First-principles data

TaNbW4 (space group Cmme), 2/2 superlattice | DFT-PBEsol | mean nearest-neighbour (NN) distance of niobium for a coordination number of 8 2.777 Å
TaNbW2Mo2 (space group Amm2), 1/1 superlattice | DFT (LDA) | mean nearest-neighbour (NN) distance of niobium for a coordination number of 8 2.753 Å